{"compound": "gaseous Cu(OAc)", "system": "name: (acetato)copper", "method": "ωB97M-V//ωB97X-D3(BJ)", "Cu 4s character of the added electron's orbital after structural rearrangement of the anion [%]": 76, "O 2p character of the added electron's orbital after structural rearrangement of the anion [%]": 6, "part of the additional electron's orbital in the structurally rearranged anion not attributable to the isolated atoms' occupied shells [%]": 12, "RMS radius of the excess-electron orbital in the rearranged anion [Å]": 2.1}